Simulation summary

Na3AmV2O8 (P21/c) by r2SCAN → O 2p electron count per atom (filled states) 4.9, normalized first moment of the occupied O 2p projected density of states about the VBM -3.87 eV
Cu2Ni3Ac (No. 191) by r2SCAN → Ac 6d electron count per atom (filled states) 2.6, normalized first moment of the occupied Ac 6d projected density of states about E_F -3.13 eV, Ac 5f electron count per atom (filled states) 0.6, normalized first moment of the occupied Ac 5f projected density of states about E_F -2.42 eV, Ni 3d electron count per atom (filled states) 8.9, normalized first moment of the occupied Ni 3d projected density of states about E_F -1.49 eV
CeLaN2I (No. 11) by r2SCAN+rVV10 → Ce 4f electron count per atom (filled states) 1.0, normalized first moment of the occupied Ce 4f projected density of states about the VBM -0.88 eV, N 2p electron count per atom (filled states) 3.7, normalized first moment of the occupied N 2p projected density of states about the VBM -1.39 eV, I 5p electron count per atom (filled states) 5.3, normalized first moment of the occupied I 5p projected density of states about the VBM -3.09 eV
GaFeMnCr (No. 119) by r2SCAN → Cr 3d electron count per atom (filled states) 5.0, normalized first moment of the occupied Cr 3d projected density of states about E_F -2.47 eV, Mn 3d electron count per atom (filled states) 5.7, normalized first moment of the occupied Mn 3d projected density of states about E_F -2.90 eV, Fe 3d electron count per atom (filled states) 6.8, normalized first moment of the occupied Fe 3d projected density of states about E_F -2.75 eV
ZnIn2Cl4 (P21/m) by r2SCAN+rVV10 → Zn 3d electron count per atom (filled states) 10, normalized first moment of the occupied Zn 3d projected density of states about the VBM -6.15 eV, In 5s electron count per atom (filled states) 1.9, normalized first moment of the occupied In 5s projected density of states about the VBM -1.98 eV, In 5p electron count per atom (filled states) 0.8, Cl 3p electron count per atom (filled states) 5.5
RbBa2ReN4 (P21) by r2SCAN → Rb 4p electron count per atom (filled states) 6.0, normalized first moment of the occupied Rb 4p projected density of states about the VBM -10.78 eV, Ba 5p electron count per atom (filled states) 6.0, normalized first moment of the occupied Ba 5p projected density of states about the VBM -11.84 eV, Re 5d electron count per atom (filled states) 4.5, normalized first moment of the occupied Re 5d projected density of states about the VBM -3.64 eV
SnRhCa (No. 62) by r2SCAN → Rh 4d electron count per atom (filled states) 8.7, normalized first moment of the occupied Rh 4d projected density of states about E_F -2.07 eV, Sn 5s electron count per atom (filled states) 1.5, normalized first moment of the occupied Sn 5s projected density of states about E_F -7.69 eV, Sn 5p electron count per atom (filled states) 3.0, normalized first moment of the occupied Sn 5p projected density of states about E_F -2.78 eV
SnAu6Mn (No. 12) by r2SCAN → Mn 3d electron count per atom (filled states) 5.4, normalized first moment of the occupied Mn 3d projected density of states about E_F -3.59 eV, Au 5d electron count per atom (filled states) 9.7, normalized first moment of the occupied Au 5d projected density of states about E_F -4.69 eV, Sn 5s electron count per atom (filled states) 1.7, normalized first moment of the occupied Sn 5s projected density of states about E_F -7.30 eV
Ga4Rh2NiCa (No. 166) by r2SCAN → Ni 3d electron count per atom (filled states) 8.9, normalized first moment of the occupied Ni 3d projected density of states about E_F -2.18 eV, Rh 4d electron count per atom (filled states) 8.4, normalized first moment of the occupied Rh 4d projected density of states about E_F -2.82 eV, Ga 4s electron count per atom (filled states) 1.2, normalized first moment of the occupied Ga 4s projected density of states about E_F -6.95 eV
TiNb5Sb2 (P-4m2) by r2SCAN → Sb 5p electron count per atom (filled states) 3.4, normalized first moment of the occupied Sb 5p projected density of states about E_F -4.14 eV
HfCa2O4 (No. 55) by r2SCAN → Hf 5d electron count per atom (filled states) 1.7, normalized first moment of the occupied Hf 5d projected density of states about the VBM -2.73 eV, O 2p electron count per atom (filled states) 5.2, normalized first moment of the occupied O 2p projected density of states about the VBM -1.67 eV
Al3Ag (No. 166) by r2SCAN → Ag 4d electron count per atom (filled states) 9.8, normalized first moment of the occupied Ag 4d projected density of states about E_F -5.81 eV, Al 3p electron count per atom (filled states) 2.2, normalized first moment of the occupied Al 3p projected density of states about E_F -4.42 eV
AgRh2Mg8 (No. 65) by r2SCAN → Rh 4d electron count per atom (filled states) 8.9, normalized first moment of the occupied Rh 4d projected density of states about E_F -2.18 eV, Ag 4d electron count per atom (filled states) 9.9, normalized first moment of the occupied Ag 4d projected density of states about E_F -5.41 eV
RuZnLaBaO6 (No. 1) by r2SCAN → Zn 3d electron count per atom (filled states) 9.9, normalized first moment of the occupied Zn 3d projected density of states about the VBM -5.01 eV, Ru 4d electron count per atom (filled states) 5.6, normalized first moment of the occupied Ru 4d projected density of states about the VBM -4.03 eV, O 2p electron count per atom (filled states) 5.0, normalized first moment of the occupied O 2p projected density of states about the VBM -2.67 eV
LaIrCd (Cmcm) by r2SCAN → Cd 4d electron count per atom (filled states) 10, normalized first moment of the occupied Cd 4d projected density of states about E_F -9.06 eV
Rh5NiMg4 (No. 123) by r2SCAN → Ni 3d electron count per atom (filled states) 8.6, normalized first moment of the occupied Ni 3d projected density of states about E_F -2.38 eV, Rh 4d electron count per atom (filled states) 8.7, normalized first moment of the occupied Rh 4d projected density of states about E_F -1.99 eV
CeLaSi3 (No. 63) by r2SCAN → La 5d electron count per atom (filled states) 2.3, normalized first moment of the occupied La 5d projected density of states about E_F -2.47 eV, La 4f electron count per atom (filled states) 0.2, normalized first moment of the occupied La 4f projected density of states about E_F -1.50 eV, Ce 5d electron count per atom (filled states) 2.4, normalized first moment of the occupied Ce 5d projected density of states about E_F -1.98 eV
Au2Pd (No. 166) by r2SCAN → Pd 4d electron count per atom (filled states) 9.4, normalized first moment of the occupied Pd 4d projected density of states about E_F -2.08 eV, Au 5d electron count per atom (filled states) 9.8, normalized first moment of the occupied Au 5d projected density of states about E_F -4.16 eV
Au2YBa (No. 123) by r2SCAN → Ba 5p electron count per atom (filled states) 6.0, normalized first moment of the occupied Ba 5p projected density of states about E_F -14.19 eV, Y 4d electron count per atom (filled states) 2.3, normalized first moment of the occupied Y 4d projected density of states about E_F -2.63 eV, Au 5d electron count per atom (filled states) 9.7, normalized first moment of the occupied Au 5d projected density of states about E_F -4.83 eV
Pu2PaRb3S6 (No. 12) by r2SCAN+rVV10 → Pu 5f electron count per atom (filled states) 5.5, normalized first moment of the occupied Pu 5f projected density of states about E_F -0.92 eV, S 3p electron count per atom (filled states) 4.7, normalized first moment of the occupied S 3p projected density of states about E_F -3.92 eV
CaSrPo2 (No. 166) by r2SCAN+rVV10 → Po 6p electron count per atom (filled states) 5.4, normalized first moment of the occupied Po 6p projected density of states about the VBM -1.57 eV
lanthanum metaphosphate (No. 9) by r2SCAN → O 2p electron count per atom (filled states) 4.9, normalized first moment of the occupied O 2p projected density of states about the VBM -2.55 eV
NH4PbI3 (Pnma) by r2SCAN+rVV10 → N 2p electron count per atom (filled states) 4.2, normalized first moment of the occupied N 2p projected density of states about the VBM -9.19 eV, H 1s electron count per atom (filled states) 0.5, normalized first moment of the occupied H 1s projected density of states about the VBM -9.19 eV, Pb 6s electron count per atom (filled states) 2.0, normalized first moment of the occupied Pb 6s projected density of states about the VBM -6.84 eV
FeCO5 (No. 1) by r2SCAN+U+rVV10 → Fe 3d electron count per atom (filled states) 5.7, normalized first moment of the occupied Fe 3d projected density of states about the VBM -5.75 eV, C 2p electron count per atom (filled states) 1.4, normalized first moment of the occupied C 2p projected density of states about the VBM -6.41 eV, O 2p electron count per atom (filled states) 4.5, normalized first moment of the occupied O 2p projected density of states about the VBM -4.01 eV
AlInPt4Y2 (No. 164) by r2SCAN → In 5p electron count per atom (filled states) 2.1, normalized first moment of the occupied In 5p projected density of states about E_F -3.63 eV, Al 3p electron count per atom (filled states) 2.1, normalized first moment of the occupied Al 3p projected density of states about E_F -3.52 eV
Li3MnVP3O12 (No. 2) by r2SCAN+U → O 2p electron count per atom (filled states) 5.1, normalized first moment of the occupied O 2p projected density of states about the VBM -4.07 eV
MgBa2SbAs (No. 36) by r2SCAN+rVV10 → As 4s electron count per atom (filled states) 1.8, normalized first moment of the occupied As 4s projected density of states about the VBM -9.20 eV, As 4p electron count per atom (filled states) 5.0, normalized first moment of the occupied As 4p projected density of states about the VBM -1.17 eV
InNb6Si (No. 200) by r2SCAN → Si 3p electron count per atom (filled states) 2.8, normalized first moment of the occupied Si 3p projected density of states about E_F -3.27 eV
C7H8CuIN2O (No. 2) by r2SCAN+rVV10 → C 2p electron count per atom (filled states) 2.6, normalized first moment of the occupied C 2p projected density of states about the VBM -5.97 eV, O 2p electron count per atom (filled states) 4.4, normalized first moment of the occupied O 2p projected density of states about the VBM -5.84 eV, I 5p electron count per atom (filled states) 5.6, normalized first moment of the occupied I 5p projected density of states about the VBM -2.21 eV
IrSr3LiO6 (No. 15) by r2SCAN → Ir 5d electron count per atom (filled states) 6.3, normalized first moment of the occupied Ir 5d projected density of states about the VBM -4.55 eV, O 2p electron count per atom (filled states) 5.1, normalized first moment of the occupied O 2p projected density of states about the VBM -3.17 eV
GaNi3Sc2 (No. 194) by r2SCAN → Ga 4p electron count per atom (filled states) 2.8, normalized first moment of the occupied Ga 4p projected density of states about E_F -3.23 eV
VFeEu2O6 (No. 14) by r2SCAN+U → V 3d electron count per atom (filled states) 2.9, normalized first moment of the occupied V 3d projected density of states about E_F -4.21 eV, O 2p electron count per atom (filled states) 4.9, normalized first moment of the occupied O 2p projected density of states about E_F -4.24 eV